Calculated properties

wurtzite AlN:C,O (4.17% C and 4.17% O on an anion-site basis), σ = 0, Al₄₈C₂N₄₄O₂ cell, uniform +P → layered hexagonal → −P switching by r2SCAN (remark: not checked against measurements) → ferroelectric switching barrier 215.2 meV per formula unit, energy of the switched state referenced to the as-built state, dopants staying on the same sites 0.0 meV per formula unit, half the switched polarization along c 133.6 μC/cm2
w-AlN:Y with Y at 16.7% of cation sites, located in every other (0001) cation plane, σ = 0, Al₄₀Y₈N₄₈ cell, uniform +P → layered hexagonal → −P switching by PBEsol (remark: not checked against measurements) → ferroelectric switching barrier 214.1 meV per formula unit, energy of the switched state referenced to the as-built state, dopants staying on the same sites -0.1 meV per formula unit
polar orthorhombic (Pca21) ZrO2 with La on 12.5% of the cation sites and Mo on 6.25% of the cation sites, stress-free, one quasi-random Zr26La4Mo2O64 cell, lowest unconstrained path found for polarization reversal in 32 formula units by PBEsol (remark: not checked against measurements; the path passes a structure below both polar states; its saddle is one of uniform reversal) → ferroelectric switching barrier 3.6 meV per formula unit
polar orthorhombic ZrO₂ (space group Pca2_1) with 3.12% of the cations replaced by Sc and 3.12% by V, zero stress, single Zr₃₀ScVO₆₄ SQS cell, homogeneous polarization switching with polar and spacer layers interchanged by PBEsol (remark: not checked against measurements) → ferroelectric switching barrier 29.5 meV per formula unit, energy of the switched state referenced to the as-built state, dopants staying on the same sites -0.8 meV per formula unit, half the switched polarization along c 50.1 μC/cm2
wurtzite AlN with Mg on 8.33% of the cation sites and V on 4.17% of the cation sites, stress-free, one quasi-random Al42Mg4V2N48 cell, lowest unconstrained path found for polarization reversal in 48 formula units by r²SCAN+rVV10 (remark: not checked against measurements) → ferroelectric switching barrier 84.2 meV per formula unit
wurtzite AlN co-doped with Mg (16.7% of cation sites) and Ti (16.7% of cation sites), biaxially strained (+3%) (0001) film, single Al₃₂Mg₈Ti₈N₄₈ SQS, coherent polarization reversal through the layered hexagonal phase by LDA (remark: not checked against measurements) → ferroelectric switching barrier 34.6 meV per formula unit, energy of the switched state referenced to the as-built state, dopants staying on the same sites -2.8 meV per formula unit, half the switched polarization along c 101.7 μC/cm2
polar orthorhombic ZrO₂ (space group Pca2_1) with 3.12% of the cations replaced by Mg and 6.25% by Ta, zero stress, single Zr₂₉Ta₂MgO₆₄ SQS cell, homogeneous polarization switching with polar and spacer layers interchanged by r2SCAN (remark: not checked against measurements; another path to the same state is lower) → ferroelectric switching barrier 61.7 meV per formula unit
wurtzite AlN co-doped with Ca (16.7% of cation sites) and Hf (16.7% of cation sites), (0001) film, in-plane biaxial strain -3%, a single quasi-random Al₃₂Ca₈Hf₈N₄₈ configuration, best (lowest) unconstrained path found for reversing P in 48 f.u. by LDA (remark: not checked against measurements) → ferroelectric switching barrier 61.7 meV per formula unit
wurtzite AlN co-doped with Be (16.7% of cation sites) and Ge (16.7% of cation sites), cell relaxed to zero stress, single Al₃₂Be₈Ge₈N₄₈ SQS, lowest-energy polarization inversion path found with no imposed uniformity, 48 f.u. by LDA (remark: not checked against measurements) → ferroelectric switching barrier 91.3 meV per formula unit
Gd-doped polar orthorhombic Hf₀.₂₅Zr₀.₇₅O₂ (Pca2₁) with Gd on 6.25% of cation sites and charge-compensating vacancies on 1.56% of O sites, stress-free, one Zr₂₃Hf₇Gd₂O₆₃ SQS, homogeneous ferroelectric reversal, oxygen shifting across the cation planes via the Pbcm phase by HSE06 on r²SCAN+rVV10 geometries (remark: not checked against measurements) → ferroelectric switching barrier 164.8 meV per formula unit
ZnO (wurtzite), Be content 25% of cation sites, biaxially strained (+1%) (0001) film, single Zn₃₆Be₁₂O₄₈ SQS, coherent polarization reversal through the layered hexagonal phase by r²SCAN+rVV10 (remark: not checked against measurements) → ferroelectric switching barrier 206.4 meV per formula unit, energy of the switched state referenced to the as-built state, dopants staying on the same sites -2.9 meV per formula unit, half the switched polarization along c 88.5 μC/cm2
polar orthorhombic Hf₀.₅Zr₀.₅O₂ (space group Pca2_1) with 12.5% of the cations replaced by Sc and 6.25% by Mo, zero stress, single Hf₁₃Zr₁₃Sc₄Mo₂O₆₄ SQS cell, homogeneous polarization switching with polar and spacer layers interchanged by HSE06 on r²SCAN+rVV10 geometries (remark: not checked against measurements; may be too low, as this method's own top may lie elsewhere; another path to the same state is lower) → ferroelectric switching barrier 15.5 meV per formula unit
polar orthorhombic ZrO₂ (space group Pca2_1) with 3.12% of the cations replaced by Ba and 3.12% by Mo, zero stress, single Zr₃₀BaMoO₆₄ SQS cell, homogeneous polarization switching with polar and spacer layers interchanged by r2SCAN (remark: not checked against measurements) → ferroelectric switching barrier 21.3 meV per formula unit, energy of the switched state referenced to the as-built state, dopants staying on the same sites 0.2 meV per formula unit, half the switched polarization along c 43.8 μC/cm2
O-deficient orthorhombic Pca2_1 ZrO₂ with uncompensated vacancies on 1.56% of the O sites, film normal (001), 0% biaxial strain, Zr₃₂O₆₃ supercell, collective polarization reversal through Pbcm (No. 57), oxygen crossing the cation planes by PBEsol (remark: not checked against measurements) → ferroelectric switching barrier 126.0 meV per formula unit, energy of the switched state referenced to the as-built state, dopants staying on the same sites 0.1 meV per formula unit, half the switched polarization along c 65.3 μC/cm2
wurtzite GaN co-doped with Mg (16.7% of cation sites) and Si (16.7% of cation sites), biaxially strained (+2%) (0001) film, single Ga₃₂Mg₈Si₈N₄₈ SQS, coherent polarization reversal through the layered hexagonal phase by r2SCAN (remark: not checked against measurements) → ferroelectric switching barrier 434.2 meV per formula unit, energy of the switched state referenced to the as-built state, dopants staying on the same sites 3.2 meV per formula unit, half the switched polarization along c 126.4 μC/cm2
wurtzite GaN co-doped with Ca (25% of cation sites) and Sn (25% of cation sites), cell relaxed to zero stress, single Ga₂₄Ca₁₂Sn₁₂N₄₈ SQS, lowest-energy polarization inversion path found with no imposed uniformity, 48 f.u. by r2SCAN (remark: not checked against measurements) → ferroelectric switching barrier 64.3 meV per formula unit
Er-doped polar orthorhombic ZrO₂ (Pca2₁) with Er on 6.25% of cation sites and charge-compensating vacancies on 1.56% of O sites, (111)-oriented film at -2% epitaxial strain, biaxial, one Zr₃₀Er₂O₆₃ special quasirandom structure, uniform switching through the t-phase by PBEsol (remark: not checked against measurements) → ferroelectric switching barrier 26.3 meV per formula unit, energy of the switched state referenced to the as-built state, dopants staying on the same sites 12.6 meV per formula unit, half the switched polarization along c 51.4 μC/cm2
polar orthorhombic HfO₂ (space group Pca2_1) with 6.25% of the cations replaced by Al and 6.25% by Nb, biaxially strained (0%) (001) film, single Hf₂₈Al₂Nb₂O₆₄ SQS, coherent polarization reversal, O-crossing path through Pbcm (cation planes traversed) by r²SCAN+rVV10 (remark: not checked against measurements) → ferroelectric switching barrier 160.4 meV per formula unit, energy of the switched state referenced to the as-built state, dopants staying on the same sites 2.9 meV per formula unit, half the switched polarization along c 73.6 μC/cm2
wurtzite AlN with Mg on 8.33% of the cation sites and Zr on 8.33% of the cation sites, (0001) film at -2% biaxial strain, one quasi-random Al40Mg4Zr4N48 cell, lowest unconstrained path found for polarization reversal in 48 formula units by PBEsol (remark: not checked against measurements) → ferroelectric switching barrier 88.5 meV per formula unit
polar orthorhombic (Pca21) Hf0.75Zr0.25O2 with Ca on 6.25% of the cation sites and compensating vacancies on 3.12% of the O sites, stress-free, one quasi-random Hf23Zr7Ca2O62 cell, uniform polarization reversal with the polar and spacer layers swapping roles by PBEsol (remark: not checked against measurements) → ferroelectric switching barrier 60.9 meV per formula unit, energy of the switched state referenced to the as-built state, dopants staying on the same sites 45.5 meV per formula unit, half the switched polarization along c 46.9 μC/cm2
wurtzite AlN co-doped with Zn (8.33% of cation sites) and Zr (8.33% of cation sites), biaxially strained (+1%) (0001) film, single Al₄₀Zn₄Zr₄N₄₈ SQS, coherent polarization reversal through the layered hexagonal phase by HSE06 on r²SCAN+rVV10 geometries (remark: not checked against measurements) → ferroelectric switching barrier 288.8 meV per formula unit
polar orthorhombic (Pca21) Hf0.5Zr0.5O2 with Ba on 3.12% of the cation sites and compensating vacancies on 1.56% of the O sites, (111) film at -3% biaxial strain, one quasi-random Zr16Hf15BaO63 cell, uniform polarization reversal with oxygen crossing the cation planes, through Pbcm by HSE06 on r²SCAN+rVV10 geometries (remark: not checked against measurements) → ferroelectric switching barrier 134.5 meV per formula unit
cation–anion codoped Pca2₁ HfO₂ (Al on 6.25% of cation sites, H on 3.12% of anion sites), zero stress, single Hf₃₀Al₂O₆₂H₂ SQS cell, homogeneous polarization switching with polar and spacer layers interchanged by r2SCAN (remark: not checked against measurements; another path to the same state is lower) → ferroelectric switching barrier 69.9 meV per formula unit
Be-doped polar orthorhombic HfO₂ (Pca2₁) with Be on 3.12% of cation sites and charge-compensating vacancies on 1.56% of O sites, biaxially strained (+2%) (111) film, single Hf₃₁BeO₆₃ SQS, coherent polarization reversal, O-crossing path through Pbcm (cation planes traversed) by HSE06 on r²SCAN+rVV10 geometries (remark: not checked against measurements) → ferroelectric switching barrier 227.3 meV per formula unit